First-principles data

dissociation of adsorbed N2H4 into adsorbed NH2NH and H on Br-precovered Mo(321) (6.3 Br atoms per nm²), 1.11 nm² cell by RPBE//rev-vdW-DF2 (remark: the barrier may be too high, as the path starts above the reactants' lowest state; any barrier to entering the layer is left out) -> E_TS − E(gas-phase reactant) 0.25 eV
the reaction Co(CO)4* → Co(CO)3* + CO* on Al/Co-terminated CoAl(110) precovered with 2.2 CH3CH(CH2)CH3 per nm², 0.91 nm² cell by r²SCAN+rVV10//rev-vdW-DF2 (remark: the same calculation in rev-vdW-DF2 missed its lab check on clean surfaces' barriers; the slab's lower magnetic state isn't used) -> E_TS − E(gas-phase reactant) -4.37 eV
the reaction Al(CH3)2Cl* → Al(CH3)Cl* + CH3* on Al/Ni-terminated NiAl(110) precovered with 8.5 CO per nm², 0.94 nm² cell by r²SCAN+rVV10//rev-vdW-DF2 (remark: the same calculation in rev-vdW-DF2 missed its lab check on clean surfaces' barriers; the barrier may be too high, as the path starts above the reactants' lowest state; any barrier to entering the layer is left out) -> E_TS − E(gas-phase reactant) 0.12 eV
surface reaction AlI3(a) → AlI2(a) + I(a) on the Al termination of θ-CuAl2(001) in the presence of preadsorbed Cl (8.2 atoms per nm²), 1.46 nm² cell by r²SCAN+rVV10//rev-vdW-DF2 (remark: the same calculation in rev-vdW-DF2 missed its lab check on clean surfaces' barriers; the surface itself rearranges; the layer rearranges into a higher form than its reference, and a lower one may exist; any barrier to entering the layer is left out) -> E_TS − E(gas-phase reactant) 0.09 eV
surface reaction CH3OH* → CH2OH* + H* over Rh(211) in the presence of 1.7 adsorbed acac groups per nm², 1.78 nm² cell, acac: acetylacetonate by optB88-vdW//rev-vdW-DF2 (remark: the same calculation in rev-vdW-DF2 missed its lab check on clean surfaces' barriers; the barrier may be too high, as the path starts above the reactants' lowest state; any barrier to entering the layer is left out) -> E_TS − E(gas-phase reactant) -0.31 eV
the reaction TiCl4* → TiCl3* + Cl* on Al-terminated Al3Ti(110) precovered with 17.9 Ti per nm², 1.4 nm² cell by rev-vdW-DF2 (remark: this method missed its lab check on clean surfaces' barriers; the surface itself rearranges) -> E_TS − E(gas-phase reactant) -6.62 eV, ΔΔE_TS (covered − clean, each vs. gas phase) -4.84 eV
the reaction Ir(CH2CHCH2)3* → Ir(CH2CHCH2)2(CH2CHCH)* + H* on Ir(111) precovered with 5.6 CO per nm², 1.61 nm² cell by optB88-vdW//rev-vdW-DF2 (remark: the same calculation in rev-vdW-DF2 missed its lab check on clean surfaces' barriers; the barrier may be too high, as the path starts above the reactants' lowest state; any barrier to entering the layer is left out) -> E_TS − E(gas-phase reactant) -0.50 eV
reaction Si2Cl6* → SiCl2SiCl3* + Cl* on Ni-terminated δ-Ni2Si(100) (axes b < a < c) precovered with 1.9 PF3 per nm², 1.05 nm² cell by optB88-vdW//rev-vdW-DF2 (remark: the same calculation in rev-vdW-DF2 missed its lab check on clean surfaces' barriers; any barrier to entering the layer is left out) -> E_TS − E(gas-phase reactant) -0.92 eV
reaction AlI3* → AlI2* + I* on Al-terminated γ-TiAl(110) precovered with 8.8 CH3 per nm², 1.37 nm² cell by r²SCAN+rVV10//rev-vdW-DF2 (remark: the same calculation in rev-vdW-DF2 missed its lab check on clean surfaces' barriers; the layer has a lower arrangement that the search missed; the barrier may be too high, as the path starts above the reactants' lowest state; the saddle has no imaginary mode on a rigid slab; the surface itself rearranges; the search may have missed a lower arrangement of the layer; may include a further rebuilding of the surface; the layer is metastable; the slab's lower magnetic state isn't used) -> E_TS − E(gas-phase reactant) -0.53 eV
the reaction SiHCl3* → SiHCl2* + Cl* on Si-terminated TaSi2(10-12) precovered with 7.9 Br per nm², 1.53 nm² cell by RPBE//rev-vdW-DF2 (remark: the layer has a lower arrangement that the search missed; the surface itself rearranges; the layer rearranges into a higher form than its reference, and a lower one may exist; may include a further rebuilding of the surface; only an estimate, as no saddle converged) -> E_TS − E(gas-phase reactant) 3.76 eV
reaction Ru(acac)2(CO)2* → Ru(CH3C(O)CC(CH3)O)(acac)(CO)2* + H* on Al-terminated RuAl(100) precovered with 11.2 H per nm², 1.61 nm² cell, acac: acetylacetonate by RPBE//rev-vdW-DF2 (remark: the barrier may be far too high, as the path may not begin at the reactant's lowest pose; any barrier to entering the layer is left out) -> E_TS − E(gas-phase reactant) -0.35 eV
the reaction Rh(CH2CHCH2)(CO)2* → Rh(CH2CCH2)(CO)2* + H* on Si-terminated MnP-type RhSi(011) (axes b < a < c) precovered with 20.2 Rh per nm², 1.58 nm² cell by RPBE//rev-vdW-DF2 (remark: the surface itself rearranges) -> E_TS − E(gas-phase reactant) -1.61 eV, ΔΔE_TS (covered − clean, each vs. gas phase) -2.29 eV